DFT results

| Crystal | System | Theory | Remark | Result |
|---|---|---|---|---|
| tetragonal (P42/nmc) HfO2 with Y on 6.25% of the cation sites and compensating vacancies on 1.56% of the O sites, with the dopants filling adjacent cation planes in turn, normal to the polar phase's b axis | stress-free, Hf30Y2O63 cell | r²SCAN+rVV10 | the tetragonal cell is distorted, and is tetragonal only on average | volume per cation site 33.27 Å³ |
| polar orthorhombic (Pca21) HfO2 | (101) film at -1% biaxial strain, lowest unconstrained path found for polarization reversal in 32 formula units | r²SCAN+rVV10 | - | volume per cation site (at the transition state) 32.55 Å³; computed band gap (at the transition state) 5.01 eV |
| wurtzite GaN containing 8.33 at.% yttrium relative to total cations | stress-free, one quasi-random Ga44Y4N48 cell, lowest unconstrained path found for polarization reversal in 48 formula units | r²SCAN+rVV10 | - | volume per cation site (at the transition state) 24.15 Å³; c/a ratio (at the transition state) 1.643; computed band gap (at the transition state) 2.14 eV |
| polar orthorhombic (Pca21) HfO2 with Co on 3.12% of the cation sites and compensating vacancies on 1.56% of the O sites | stress-free, one quasi-random Hf31CoO63 cell, uniform polarization reversal with oxygen crossing the cation planes, through Pbcm | r²SCAN+rVV10 | - | volume per cation site (at the transition state) 32.37 Å³; computed band gap (at the transition state) 2.04 eV |
| Sc:Hf0.5Zr0.5O2, tetragonal P42/nmc, 6.25% cation-site substitution with 1.56% compensating and 1.56% additional uncompensated O-site vacancies | stress-free, one quasi-random Hf15Zr15Sc2O62 cell | r²SCAN+rVV10 | - | volume per cation site 33.14 Å³ |
| antipolar o-ZrO2 (Pbca) with 6.25% Gd cation substitution compensated by 1.56% vacancies on the O sublattice | clamped to the polar phase's (001) plane at +2% biaxial strain, in its own lowest orientation, one quasi-random Zr30Gd2O63 cell | r²SCAN+rVV10 | - | volume per cation site 34.75 Å³; mean in-plane stress (positive if tensile) 6.4 GPa |
| Zn and Zr co-doped wurtzite AlN (4.17% and 4.17% of cation sites, respectively) | stress-free, one quasi-random Al44Zn2Zr2N48 cell, lowest unconstrained path found for polarization reversal in 48 formula units | r²SCAN+rVV10 | - | volume per cation site (at the transition state) 21.64 Å³; c/a ratio (at the transition state) 1.616; computed band gap (at the transition state) 3.66 eV |
| La-doped polar orthorhombic ZrO2 (Pca2₁) with La on 6.25% of cation sites, compensating vacancies on 1.56% of O sites, and the dopants filling adjacent cation planes normal to b in turn | stress-free, Zr30La2O63 cell, lowest unconstrained path found for polarization reversal in 32 formula units | r²SCAN+rVV10 | - | volume per cation site (at the transition state) 34.71 Å³; computed band gap (at the transition state) 4.14 eV |
| polar orthorhombic (Pca21) HfO2 with Lu on 12.5% of the cation sites and compensating vacancies on 3.12% of the O sites | stress-free, one quasi-random Hf28Lu4O62 cell, uniform polarization reversal with oxygen crossing the cation planes, through Pbcm | r²SCAN+rVV10 | - | volume per cation site (at the transition state) 33.25 Å³; computed band gap (at the transition state) 3.75 eV |
| Ca and Zr co-doped wurtzite AlN (16.7% and 16.7% of cation sites, respectively) | (0001) film at +1% biaxial strain, one quasi-random Al32Ca8Zr8N48 cell | r²SCAN+rVV10 | - | volume per cation site 24.58 Å³; c/a ratio 1.525; mean internal parameter u 0.3950; mean in-plane stress (positive if tensile) 2.7 GPa |
| wurtzite Ga0.75Sc0.25N containing 16.7 at.% lutetium relative to total cations | stress-free, one quasi-random Ga28Sc12Lu8N48 cell | r²SCAN+rVV10 | - | volume per cation site 25.50 Å³; c/a ratio 1.538; mean internal parameter u 0.3934 |
| wurtzite AlN with B on 8.33% of the cation sites and La on 8.33% of the cation sites | stress-free, one quasi-random Al40B4La4N48 cell | r²SCAN+rVV10 | - | volume per cation site 21.61 Å³; c/a ratio 1.573; mean internal parameter u 0.3813 |
| zinc blende AlN with Be on 6.25% of the cation sites and compensating vacancies on 2.08% of the N sites | stress-free, one quasi-random Al45Be3N47 cell | r²SCAN+rVV10 | - | volume per cation site 20.64 Å³ |
| polar orthorhombic (Pca21) Hf0.5Zr0.5O2 with Ca on 3.12% of the cation sites and compensating vacancies on 1.56% of the O sites | (111) film at -2% biaxial strain, one quasi-random Zr16Hf15CaO63 cell, uniform polarization reversal with oxygen crossing the cation planes, through Pbcm | r²SCAN+rVV10 | - | volume per cation site (at the transition state) 32.40 Å³; computed band gap (at the transition state) 3.68 eV |
| wurtzite Ga0.75Sc0.25N with O on 6.25% of the anion sites and compensating vacancies on 2.08% of the cation sites | stress-free, one quasi-random Ga35Sc12N45O3 cell, lowest unconstrained path found for polarization reversal in 48 formula units | r²SCAN+rVV10 | - | volume per cation site (at the transition state) 24.49 Å³; c/a ratio (at the transition state) 1.596; computed band gap (at the transition state) 2.17 eV |
| Ca and Zr co-doped wurtzite GaN (16.7% and 16.7% of cation sites, respectively) | stress-free, one quasi-random Ga32Ca8Zr8N48 cell, uniform polarization reversal through the layered hexagonal structure | r²SCAN+rVV10 | - | volume per cation site (at the transition state) 24.88 Å³; c/a ratio (at the transition state) 1.341; computed band gap (at the transition state) 1.54 eV |
| wurtzite GaN containing 58.3 at.% scandium relative to total cations | stress-free, one quasi-random Sc28Ga20N48 cell | r²SCAN+rVV10 | - | volume per cation site 25.35 Å³; c/a ratio 1.410; mean internal parameter u 0.4246 |
| wurtzite Ga0.75Sc0.25N containing 16.7 at.% indium relative to total cations | stress-free, one quasi-random Ga28Sc12In8N48 cell | r²SCAN+rVV10 | - | volume per cation site 25.29 Å³; c/a ratio 1.591; mean internal parameter u 0.3832 |
| wurtzite GaN with B on 16.7% of the cation sites | (0001) film at -3% biaxial strain, one quasi-random Ga40B8N48 cell | r²SCAN+rVV10 | - | volume per cation site 19.65 Å³; c/a ratio 1.718; mean internal parameter u 0.3720; mean in-plane stress (positive if tensile) -16.7 GPa |
| polar orthorhombic ZrO2 (space group Pca2_1) with 3.12% of the cations replaced by Lu and 3.12% by Ta | stress-free, one quasi-random Zr30LuTaO64 cell | r²SCAN+rVV10 | - | volume per cation site 33.89 Å³; mean polar displacement of the anions from their fluorite sites 0.288 Å |
| Ca-Hf co-doped h-BN-like AlN (4.17% Ca, 4.17% Hf of cation sites), constrained to be planar | stress-free, one quasi-random Al44Ca2Hf2N48 cell | r²SCAN+rVV10 | - | volume per cation site 20.27 Å³; c/a ratio 1.259 |
| polar orthorhombic (Pca21) HfO2 with Ba on 6.25% of the cation sites and compensating vacancies on 3.12% of the O sites | (001) film at 0% biaxial strain, one quasi-random Hf30Ba2O62 cell | r²SCAN+rVV10 | - | volume per cation site 33.76 Å³; mean polar displacement of the anions from their fluorite sites 0.294 Å; mean in-plane stress (positive if tensile) 0.0 GPa |
| Zn and Ti co-doped wurtzite AlN (8.33% and 8.33% of cation sites, respectively) | (0001) film at 0% biaxial strain, one quasi-random Al40Zn4Ti4N48 cell | r²SCAN+rVV10 | - | volume per cation site 21.26 Å³; c/a ratio 1.590; mean internal parameter u 0.3836; mean in-plane stress (positive if tensile) 0.0 GPa |
| titanium-doped ZrO2 in the polar Pca2_1 phase, Ti on 6.25% of cation sites | stress-free, one quasi-random Zr30Ti2O64 cell | r²SCAN+rVV10 | - | volume per cation site 33.62 Å³; mean polar displacement of the anions from their fluorite sites 0.279 Å |
| tetragonal (P42/nmc) ZrO2 with N on 3.12% of the anion sites and compensating vacancies on 1.56% of the O sites | stress-free, Zr32O61N2 cell | r²SCAN+rVV10 | - | volume per cation site 33.51 Å³ |
| Hf0.5Zr0.5O2 in space group Pca2₁ (No. 29) | clamped to the polar phase's (111) plane at +3% biaxial strain, in its own lowest orientation, one quasi-random Hf16Zr16O64 cell | r²SCAN+rVV10 | - | volume per cation site 34.67 Å³; mean in-plane stress (positive if tensile) 9.0 GPa |
| h-BN-like bulk Al0.67Sc0.33N (layers kept flat) with 12.5% of the cations replaced by Be and 4.17% of the N atoms removed for charge compensation | stress-free, one quasi-random Al26Sc16Be6N46 cell | r²SCAN+rVV10 | - | volume per cation site 21.61 Å³; c/a ratio 1.264 |
| wurtzite AlN with B on 16.7% of the cation sites, with the dopants confined to every second basal plane | stress-free, Al40B8N48 cell | r²SCAN+rVV10 | - | volume per cation site 19.35 Å³; c/a ratio 1.588; mean internal parameter u 0.3785 |
| Al,Ta:Hf0.5Zr0.5O2, orthorhombic Pbcn, 12.5% Al + 12.5% Ta on cation sites | stress-free, one quasi-random Hf12Zr12Al4Ta4O64 cell | r²SCAN+rVV10 | - | volume per cation site 35.01 Å³ |
| polar orthorhombic (Pca21) ZrO2 with Ca on 3.12% of the cation sites and compensating vacancies on 1.56% of the O sites | (001) film at -3% biaxial strain, one quasi-random Zr31CaO63 cell | r²SCAN+rVV10 | - | volume per cation site 32.74 Å³; mean polar displacement of the anions from their fluorite sites 0.299 Å; mean in-plane stress (positive if tensile) -14.5 GPa |
| w-ZnO with 4.17% Sn and 4.17% compensating vacancies on the cation sublattice | stress-free, one quasi-random Zn44Sn2O48 cell | r²SCAN+rVV10 | - | volume per cation site 23.48 Å³; c/a ratio 1.570; mean internal parameter u 0.3929 |
| polar orthorhombic (Pca21) Hf0.5Zr0.5O2 with La on 6.25% of the cation sites and compensating vacancies on 1.56% of the O sites | (001) film at -2% biaxial strain, one quasi-random Hf15Zr15La2O63 cell | r²SCAN+rVV10 | - | volume per cation site 33.27 Å³; mean polar displacement of the anions from their fluorite sites 0.298 Å; mean in-plane stress (positive if tensile) -8.9 GPa |